crystal; space group; method; result
orthorhombic Ni3ZnAlGe5; No. 71; r²SCAN, quasi-harmonic to first order; "r²SCAN orientation-averaged coefficient of linear thermal expansion at 300 K 15.1 ppm/K; mean linear CTE (300–1000 K, r2SCAN) 15.9 ppm/K; thermodynamic Gruneisen parameter γth at T = 300 K from the r2SCAN meta-GGA 1.99; r2SCAN thermal pressure coefficient at 300 K 5.29 MPa/K"
BeB2S4; I-4; r²SCAN, quasi-harmonic to first order; "r²SCAN orientation-averaged coefficient of linear thermal expansion at 300 K 6.0 ppm/K; mean linear CTE (300–1000 K, r2SCAN) 8.0 ppm/K; thermodynamic Gruneisen parameter γth at T = 300 K from the r2SCAN meta-GGA 0.83; r2SCAN thermal pressure coefficient at 300 K 1.69 MPa/K; r2SCAN a-axis CTE at 300 K 7.3 ppm/K; axial thermal expansivity along b at T = 300 K from r²SCAN 7.3 ppm/K"
orthorhombic Lu2ZrO5; No. 36; r²SCAN, quasi-harmonic to first order; "r²SCAN orientation-averaged coefficient of linear thermal expansion at 300 K 4.0 ppm/K; mean linear CTE (300–1000 K, r2SCAN) 5.1 ppm/K; thermodynamic Gruneisen parameter γth at T = 300 K from the r2SCAN meta-GGA 0.84; r2SCAN thermal pressure coefficient at 300 K 1.84 MPa/K; r2SCAN a-axis CTE at 300 K 3.9 ppm/K; axial thermal expansivity along b at T = 300 K from r²SCAN 2.8 ppm/K"
tetragonal FeCoB2; No. 119; r²SCAN, quasi-harmonic to first order; "r²SCAN orientation-averaged coefficient of linear thermal expansion at 300 K 7.5 ppm/K; mean linear CTE (300–1000 K, r2SCAN) 9.3 ppm/K; thermodynamic Gruneisen parameter γth at T = 300 K from the r2SCAN meta-GGA 1.58; r2SCAN thermal pressure coefficient at 300 K 6.00 MPa/K"
rhombohedral ScAl(BO3)2; No. 148; r²SCAN, quasi-harmonic to first order; "r²SCAN orientation-averaged coefficient of linear thermal expansion at 300 K 5.2 ppm/K; mean linear CTE (300–1000 K, r2SCAN) 6.8 ppm/K; thermodynamic Gruneisen parameter γth at T = 300 K from the r2SCAN meta-GGA 1.07; r2SCAN thermal pressure coefficient at 300 K 2.93 MPa/K"
CoB; Pnma; r²SCAN, quasi-harmonic to first order; "r²SCAN orientation-averaged coefficient of linear thermal expansion at 300 K 7.5 ppm/K; mean linear CTE (300–1000 K, r2SCAN) 9.4 ppm/K; thermodynamic Gruneisen parameter γth at T = 300 K from the r2SCAN meta-GGA 1.79; r2SCAN thermal pressure coefficient at 300 K 7.04 MPa/K"
orthorhombic ZrSn3O8; No. 71; r²SCAN, quasi-harmonic to first order; "r²SCAN orientation-averaged coefficient of linear thermal expansion at 300 K 3.2 ppm/K; mean linear CTE (300–1000 K, r2SCAN) 4.4 ppm/K; thermodynamic Gruneisen parameter γth at T = 300 K from the r2SCAN meta-GGA 0.75; r2SCAN thermal pressure coefficient at 300 K 1.90 MPa/K"
hexagonal MnSe; No. 194; r²SCAN, quasi-harmonic to first order; "r²SCAN orientation-averaged coefficient of linear thermal expansion at 300 K 16.4 ppm/K; mean linear CTE (300–1000 K, r2SCAN) 16.8 ppm/K; thermodynamic Gruneisen parameter γth at T = 300 K from the r2SCAN meta-GGA 1.72; r2SCAN thermal pressure coefficient at 300 K 3.45 MPa/K"
trigonal TaFeCo4; No. 156; r²SCAN, quasi-harmonic to first order; "r²SCAN orientation-averaged coefficient of linear thermal expansion at 300 K 7.5 ppm/K; mean linear CTE (300–1000 K, r2SCAN) 7.9 ppm/K; thermodynamic Gruneisen parameter γth at T = 300 K from the r2SCAN meta-GGA 1.41; r2SCAN thermal pressure coefficient at 300 K 4.50 MPa/K"
orthorhombic MnGeO4; No. 65; r²SCAN, quasi-harmonic to first order; "r²SCAN orientation-averaged coefficient of linear thermal expansion at 300 K 5.1 ppm/K; mean linear CTE (300–1000 K, r2SCAN) 6.8 ppm/K; thermodynamic Gruneisen parameter γth at T = 300 K from the r2SCAN meta-GGA 1.22; r2SCAN thermal pressure coefficient at 300 K 3.73 MPa/K"
hexagonal FeB2; No. 191; r²SCAN, quasi-harmonic to first order; "r²SCAN orientation-averaged coefficient of linear thermal expansion at 300 K 7.6 ppm/K; mean linear CTE (300–1000 K, r2SCAN) 9.2 ppm/K; thermodynamic Gruneisen parameter γth at T = 300 K from the r2SCAN meta-GGA 1.31; r2SCAN thermal pressure coefficient at 300 K 4.40 MPa/K"
triclinic Mg6ZnBe5Si6O24; No. 1; r²SCAN, quasi-harmonic to first order; "r²SCAN orientation-averaged coefficient of linear thermal expansion at 300 K 2.1 ppm/K; mean linear CTE (300–1000 K, r2SCAN) 4.2 ppm/K; thermodynamic Gruneisen parameter γth at T = 300 K from the r2SCAN meta-GGA 0.37; r2SCAN thermal pressure coefficient at 300 K 0.89 MPa/K"
tetragonal ZnGa2SnAs4; No. 82; r²SCAN+rVV10, quasi-harmonic to first order; "r²SCAN orientation-averaged coefficient of linear thermal expansion at 300 K 6.4 ppm/K; mean linear CTE (300–1000 K, r2SCAN) 6.8 ppm/K; thermodynamic Gruneisen parameter γth at T = 300 K from the r2SCAN meta-GGA 0.81; r2SCAN thermal pressure coefficient at 300 K 1.32 MPa/K"
tetragonal CoIr4; No. 87; r²SCAN, quasi-harmonic to first order; "r²SCAN orientation-averaged coefficient of linear thermal expansion at 300 K 7.0 ppm/K; mean linear CTE (300–1000 K, r2SCAN) 7.4 ppm/K; thermodynamic Gruneisen parameter γth at T = 300 K from the r2SCAN meta-GGA 2.33; r2SCAN thermal pressure coefficient at 300 K 6.89 MPa/K"
rhombohedral Mg2VP3N8; No. 146; r²SCAN, quasi-harmonic to first order; "r²SCAN orientation-averaged coefficient of linear thermal expansion at 300 K 2.0 ppm/K; mean linear CTE (300–1000 K, r2SCAN) 3.6 ppm/K; thermodynamic Gruneisen parameter γth at T = 300 K from the r2SCAN meta-GGA 0.47; r2SCAN thermal pressure coefficient at 300 K 1.02 MPa/K"
L12 Ni3Ge; -; r²SCAN, quasi-harmonic to first order; "r²SCAN orientation-averaged coefficient of linear thermal expansion at 300 K 12.3 ppm/K; mean linear CTE (300–1000 K, r2SCAN) 13.0 ppm/K; thermodynamic Gruneisen parameter γth at T = 300 K from the r2SCAN meta-GGA 2.19; r2SCAN thermal pressure coefficient at 300 K 7.71 MPa/K"
double perovskite Cs2AgInF6; No. 225; r²SCAN, quasi-harmonic to first order; "r²SCAN orientation-averaged coefficient of linear thermal expansion at 300 K 20.2 ppm/K; thermodynamic Gruneisen parameter γth at T = 300 K from the r2SCAN meta-GGA 1.39; r2SCAN thermal pressure coefficient at 300 K 2.84 MPa/K"
hexagonal InAl11O17; No. 194; r²SCAN, quasi-harmonic to first order; "r²SCAN orientation-averaged coefficient of linear thermal expansion at 300 K 5.5 ppm/K; mean linear CTE (300–1000 K, r2SCAN) 7.3 ppm/K; thermodynamic Gruneisen parameter γth at T = 300 K from the r2SCAN meta-GGA 1.08; r2SCAN thermal pressure coefficient at 300 K 2.71 MPa/K"
CuAl2-type Ta2Ni; No. 140; r²SCAN, quasi-harmonic to first order; "r²SCAN orientation-averaged coefficient of linear thermal expansion at 300 K 6.2 ppm/K; mean linear CTE (300–1000 K, r2SCAN) 6.5 ppm/K; thermodynamic Gruneisen parameter γth at T = 300 K from the r2SCAN meta-GGA 1.64; r2SCAN thermal pressure coefficient at 300 K 4.26 MPa/K"
tetragonal ZrTaSiBO8; No. 119; r²SCAN, quasi-harmonic to first order; "r²SCAN orientation-averaged coefficient of linear thermal expansion at 300 K 3.3 ppm/K; mean linear CTE (300–1000 K, r2SCAN) 4.7 ppm/K; thermodynamic Gruneisen parameter γth at T = 300 K from the r2SCAN meta-GGA 0.93; r2SCAN thermal pressure coefficient at 300 K 2.50 MPa/K"
hexagonal CaWN2; No. 194; r²SCAN, quasi-harmonic to first order; "r²SCAN orientation-averaged coefficient of linear thermal expansion at 300 K 5.1 ppm/K; mean linear CTE (300–1000 K, r2SCAN) 6.4 ppm/K; thermodynamic Gruneisen parameter γth at T = 300 K from the r2SCAN meta-GGA 1.42; r2SCAN thermal pressure coefficient at 300 K 3.75 MPa/K"
triclinic LaCuW2O8; No. 2; r²SCAN, quasi-harmonic to first order; "r²SCAN orientation-averaged coefficient of linear thermal expansion at 300 K 5.2 ppm/K; mean linear CTE (300–1000 K, r2SCAN) 6.2 ppm/K; thermodynamic Gruneisen parameter γth at T = 300 K from the r2SCAN meta-GGA 0.57; r2SCAN thermal pressure coefficient at 300 K 1.32 MPa/K"
Fe2Ni; Cmcm; r²SCAN, quasi-harmonic to first order; "r²SCAN orientation-averaged coefficient of linear thermal expansion at 300 K 9.7 ppm/K; mean linear CTE (300–1000 K, r2SCAN) 10.2 ppm/K; thermodynamic Gruneisen parameter γth at T = 300 K from the r2SCAN meta-GGA 1.56; r2SCAN thermal pressure coefficient at 300 K 5.19 MPa/K"
orthorhombic ScSnSbO6; No. 65; r²SCAN, quasi-harmonic to first order; "r²SCAN orientation-averaged coefficient of linear thermal expansion at 300 K 3.9 ppm/K; mean linear CTE (300–1000 K, r2SCAN) 5.2 ppm/K; thermodynamic Gruneisen parameter γth at T = 300 K from the r2SCAN meta-GGA 0.84; r2SCAN thermal pressure coefficient at 300 K 2.14 MPa/K"